{"compound": "Sr2Au3Ga6(10-10) slab", "space_group": "P-62m, hexagonal", "system": "6.8 Å thick film", "method": "HISS", "vacuum work function [eV]": 3.4}
{"compound": "V4AuAsN2(11-20) slab", "space_group": "P-6m2, hexagonal", "system": "7.5 Å thick film", "method": "optPBE-vdW", "vacuum work function [eV]": 4.6}
{"compound": "HfPd4Zn5", "space_group": "P4/mmm", "system": "(110) surface, 8.7 Å film", "method": "DFT (r2SCAN)", "vacuum work function [eV]": 4.5}
{"compound": "Pd2AuZn", "space_group": "Fm-3m", "system": "(110) surface, 11.0 Å film", "method": "DFT (r2SCAN)", "vacuum work function [eV]": 4.9}
{"compound": "Co4Pt4Ni(110) slab", "space_group": "I4/mmm, tetragonal", "system": "11.2 Å thick film", "method": "vdW-DF-C09", "vacuum work function [eV]": 5.1}
{"compound": "VMo3", "space_group": "Immm", "system": "(010) surface, 4.4 Å film", "method": "r2SCAN+SOC", "vacuum work function [eV]": 4.5}
{"compound": "Pd5Au2Sb", "space_group": "I4/mmm", "system": "(100) surface, 10.2 Å film", "method": "DFT (r2SCAN)", "vacuum work function [eV]": 4.8}
{"compound": "BaPdZn2(110) slab", "space_group": "Cmcm, orthorhombic", "system": "11.8 Å thick film", "method": "hybrid DFT (HSE06)", "vacuum work function [eV]": 3.4}
{"compound": "Ni3AuZn2(110) slab", "space_group": "P4/mmm, tetragonal", "system": "7.9 Å thick film", "method": "DFT-PBEsol", "vacuum work function [eV]": 4.9}
{"compound": "Au6Sn2Bi(001) slab", "space_group": "C2/c, monoclinic", "system": "3.5 Å thick film", "method": "r2SCAN+D3(BJ)", "vacuum work function [eV]": 4.5}
{"compound": "YMnPdSi2", "system": "(100) thin film, ~8 Å thick, outermost Mn replaced by Re", "method": "DFT (r2SCAN)", "remark": "doubtful", "vacuum work function [eV]": 4.4}
{"compound": "CaPdBi", "system": "(110) film, about 7 Å thick, with Y for the outermost Ca", "method": "DFT (LDA)", "vacuum work function [eV]": 4.3}
{"compound": "GeSbTe3", "system": "S replacing Te (STe) (next to 1 Ge and 2 Sb) in a sheet, x_S = 16.7%", "method": "HISS", "remark": "doubtful", "vacuum work function [eV]": 5.6}
{"compound": "Ba5Mg4Ga", "space_group": "P4/mmm", "system": "(101) surface, 8.1 Å film", "method": "DFT (LDA)", "vacuum work function [eV]": 2.8}
{"compound": "NiAl12(001) slab", "space_group": "Im-3, cubic", "system": "7.5 Å thick film", "method": "HSE12s", "vacuum work function [eV]": 4.0}
{"compound": "La2CuSi(11-20) slab", "space_group": "R3m, rhombohedral", "system": "4.2 Å thick film", "method": "DFT-PBEsol", "vacuum work function [eV]": 2.9}
{"compound": "EuPd3(111) slab", "space_group": "Pm-3m, cubic", "system": "4.7 Å thick film", "method": "DFT-PBEsol", "vacuum work function [eV]": 3.7}
{"compound": "LaYPS", "space_group": "R3m", "system": "(11-20) surface, 8.1 Å film", "method": "HSEsol+SOC", "vacuum work function [eV]": 2.8}
{"compound": "SrRhAs(11-20) slab", "space_group": "P63/mmc, hexagonal", "system": "4.2 Å thick film", "method": "DFT-PBEsol", "vacuum work function [eV]": 3.4}
{"compound": "Sc3HfCu2(110) slab", "space_group": "P4/mmm, tetragonal", "system": "6.8 Å thick film", "method": "r2SCAN+SOC", "vacuum work function [eV]": 3.4}
{"compound": "Pd2AgSb", "system": "(110) film, about 9 Å thick (on the ordered crystal's own axes), with Cu for the outermost Ag", "method": "DFT-PBEsol", "vacuum work function [eV]": 4.8}
{"compound": "Ti4BiN2S(11-20) slab", "space_group": "P-6m2, hexagonal", "system": "8.0 Å thick film", "method": "HSE12", "vacuum work function [eV]": 3.8}
{"compound": "CoO2", "system": "Ni replacing Co (NiCo) in a sheet, 1 out of 12", "method": "DFT (r2SCAN)", "vacuum work function [eV]": 8.0}
{"compound": "HfPtGe(001) slab", "space_group": "Pnma, orthorhombic", "system": "15.3 Å thick film", "method": "mBEEF", "vacuum work function [eV]": 4.3}
{"compound": "AcSbOSe2", "space_group": "P4/nmm, tetragonal", "system": "two-dimensional structure, 2 monolayers", "method": "r2SCAN+D3(BJ)", "vacuum work function [eV]": 5.1}
{"compound": "PdAg3(100) slab", "space_group": "Pmmn, orthorhombic", "system": "9.3 Å thick film", "method": "hybrid DFT (HSE06)", "vacuum work function [eV]": 4.5}
{"compound": "AlB2-type ZrB2(10-11) slab", "space_group": "P6/mmm, hexagonal", "system": "12.9 Å thick film", "method": "DFT-PBEsol", "vacuum work function [eV]": 4.2, "experiment": "ZrB2 (P6/mmm): work function = 3.7 eV (probably effective work function, type uncertain, thermionic emission)"}
{"compound": "Nb3Se2", "system": "neutral vacancy on the Nb sublattice (VNb) (10-fold site) in a sheet, 45-atom host supercell", "method": "DFT (r2SCAN)", "vacuum work function [eV]": 4.2}
{"compound": "RhCoCu2Al6(11-20) slab", "space_group": "P3m1, trigonal", "system": "8.1 Å thick film", "method": "DFT-PBEsol", "vacuum work function [eV]": 4.7}
{"compound": "Ta4W", "system": "(100) thin film, ~7 Å thick ({210} of the parent cubic lattice), outermost Ta replaced by Mo", "method": "rMS-RPBEl", "vacuum work function [eV]": 3.9}
{"compound": "Lu5Ir2(110) slab", "space_group": "C2/c, monoclinic", "system": "11.6 Å thick film", "method": "hybrid DFT (HSE06)", "vacuum work function [eV]": 3.2}
{"compound": "Cu2SnTe3(010) slab", "space_group": "Imm2, orthorhombic", "system": "12.9 Å thick film", "method": "DFT (r2SCAN)", "vacuum work function [eV]": 4.5}